formula  symmetry  case  method  remark  result
double perovskite Ba2CaMoO6  -  (110) surface, 12.0 Å film  vdW-DF  -  calculated smallest direct gap 2.145 eV
Cu2Al3  P-3m1  neutral H interstitial, 30-atom cell, Al-rich  RPBE  doubtful: it includes the strain energy of another functional's geometry  E_f 0.83 eV
BiSbSe3  Pnma, #62  (100) surface, 11.6 Å film  DFT (PBEsol)  -  electron affinity 4.34 eV
Zn2Ti3O8  R-3m, #166  -  DFT (PBEsol)  -  a-axis length 5.951 Å; c-axis length 14.11 Å
MnCoF4  Cmm2, #35  neutral missing manganese atom, 24-atom cell  DFT (PBE)  -  avg. 1NN radial relaxation around the defect (+ outward, − inward) 0.184 Å; largest displacement magnitude among host-lattice atoms 0.361 Å
CoNiSi4  Imma, #74  -  DFT-LDA  -  electronic DOS in a window of about ±0.4 eV centered on the Fermi energy 0.210 states/eV per atom
ordered Mg0.5Zn0.5O  -  (001) film, about 9 Å thick ({100} on the underlying cubic axes)  HSE06@PBE  -  valence band maximum below the vacuum level 5.94 eV
Al4As3P  P-43m  -  r2SCAN meta-GGA  -  reciprocal of the direction-averaged inverse hole effective mass 0.290 m_e; Voigt–Reuss–Hill shear modulus 46.88 GPa; VRH-averaged elastic modulus E 117.7 GPa; max. Γ phonon freq. (computed cell) 404.0 1/cm; mixing enthalpy with respect to F-43m AlAs and F-43m AlP 5.160 meV atom⁻¹; Poisson's ratio νH in the Hill approximation 0.255